DFT results

formula; space group; case; functional; result
Ta2V3Ni intermetallic; R-3m; -; optB88-vdW; density of states within about 0.4 eV of the Fermi level 1.147 states/eV per atom
Hf2TiS2Se4; P-3m1; vanadium replacing Hf, 1-in-8 replacement; DFT-LDA; "density of states within about 0.4 eV of the Fermi level 0.339 states/eV per atom; spin polarisation near the Fermi level 23.49 %; net spin moment of the cell 1.151 μB; largest spin moment on one atom 1.228 μB"
Pd5SnP (palladium tin phosphide); P4/mmm; Ge replacing Sn (Ge_Sn), 1-in-4 replacement; DFT (r2SCAN); density of states within about 0.4 eV of the Fermi level 0.394 states/eV per atom
Ca3Pt6PdB2 (calcium platinum palladium boride); C2/m; Au replacing Pt (Au_Pt), 1-in-18 replacement; HISS; density of states within about 0.4 eV of the Fermi level 0.170 states/eV per atom
TiCuAl4 intermetallic; I4/mmm; Li replacing Cu (Li_Cu), 1-in-4 replacement; v2-sregTM; density of states within about 0.4 eV of the Fermi level 0.808 states/eV per atom
MgPt7Ge2Bi2; Fmmm; Ga replacing Ge (Ga_Ge), 1-in-4 replacement; DFT (r2SCAN); density of states within about 0.4 eV of the Fermi level 0.516 states/eV per atom
V2GaC (vanadium gallium carbide); P63/mmc; Li replacing Ga (Li_Ga), 1-in-8 replacement; DFT (r2SCAN); density of states within about 0.4 eV of the Fermi level 0.553 states/eV per atom
TaMo4S6Se4; Cm; I substituting for Se (site 2 of 4), 1 in 8; HISS; density of states within about 0.4 eV of the Fermi level 0.104 states/eV per atom
Mg3Y3PdGa2 intermetallic; P31m; -; OFR2; density of states within about 0.4 eV of the Fermi level 0.720 states/eV per atom
Sc4SeS3; Pm-3m; Hf substituting for Sc (next to 6 S), 1 in 16; mBEEF; density of states within about 0.4 eV of the Fermi level 0.577 states/eV per atom
LaNi2Al3; P6/mmm; neutral Ni vacancy, 54-atom cell; hybrid DFT (HSE06); density of states within about 0.4 eV of the Fermi level 0.479 states/eV per atom
Au3In5Sn; P3m1; -; MGGAC; density of states within about 0.4 eV of the Fermi level 0.336 states/eV per atom
Co2NiPt2; Amm2; -; DFT (r2SCAN); "density of states within about 0.4 eV of the Fermi level 0.817 states/eV per atom; spin polarisation near the Fermi level -62.57 %; shear modulus (Hill average) 89.10 GPa; Young's modulus (Hill average) 236.5 GPa; largest spin moment on one atom 2.146 μB; energy of mixing from Co2Pt3 and Co2Ni3 in the I4/mmm structure 1.406 meV/atom"
MnFeCoNi; I-4m2; neutral C interstitial, 32-atom cell; DFT (r2SCAN); "density of states within about 0.4 eV of the Fermi level 0.969 states/eV per atom; spin polarisation near the Fermi level -30.49 %; net spin moment of the cell 62.37 μB; largest spin moment on one atom 3.243 μB"
CaNb11Au4 intermetallic; Immm; dopants close together; DFT (PBEsol); "density of states within about 0.4 eV of the Fermi level 1.038 states/eV per atom; interaction energy of the pair (negative for attraction) -0.471 eV"
MgCu4Zn3 intermetallic; P4/mmm; -; DFT (PBEsol); density of states within about 0.4 eV of the Fermi level 0.254 states/eV per atom